Q: What does r2SCAN give for Sr3Zn2Si4 (C2/m)?
A: The CIE L* is 70, the CIE 1976 a* coordinate is -3, the CIE b* is 0.00 and the chroma C* is 3.

Q: What does r2SCAN give for Ca3Ga2Si4 (C2/m)?
A: The interband ε2 at 0.5 eV is 26, the interband ε2 at 0.75 eV is 31, the interband ε2 at 1 eV is 22, the interband ε2 at 1.25 eV is 19, the interband ε2 at 1.5 eV is 10 and the interband ε2 at 2 eV is 5.7.

Task: estimate the r2SCAN+rVV10 result for NaGdTeS (R3m).
Answer: conduction-band effective mass parallel to the ab plane 0.68 m_e and electron mass parallel to the c-axis 0.79 m_e

Task: estimate the r2SCAN result for CaPd4Pt2 (I4/mmm).
Answer: bare intraband plasma frequency ħω_p 5.01 eV, minimum Drude plasma frequency over polarization directions 4.58 eV, lowest plasmon frequency 7.49 eV, plasmonic figure of merit −ε′/ε″ at 633 nm 0.46, percentage of solar radiation absorbed by an opaque slab 35 % and daylight transmittance of a 10 nm film 28 %

Q: What does r2SCAN+rVV10 give for ordered Hg0.5Zn0.5Se (P-4m2)?
A: The E_hull is 27 meV per atom, the cohesive energy is 2.47 eV atom⁻¹, the crystallographic density Dx is 6.90 g/cm3 and the heat of formation with spin-orbit effects included is -0.520 eV atom⁻¹.

Task: estimate the r2SCAN+rVV10 shifted to the HSE06 gap result for W3MoTe4Se4 (P3m1).
Answer: refractive index at 589 nm (E ⊥ c) 4.70 and refractive index at 589 nm for light polarized along c 3.63

Q: What does r2SCAN+rVV10 give for SnGe2Se3 (P21/m)?
A: The mean Bader effective charge QB of Sn is 0.90 e, the mean Bader effective charge QB of Ge is 0.68 e and the mean Bader effective charge QB of Se is -0.76 e.

Task: estimate the r2SCAN result for weberite-type La3TaO7.
Answer: Pugh's ductility index (B/G) 1.80, longitudinal speed of sound 5.64 km/s, transverse elastic wave velocity vt 3.18 km/s, average elastic wave velocity vm 3.54 km/s, Debye characteristic temperature 427 K and minimum lattice thermal conductivity κ_min 1.1 W/(m K)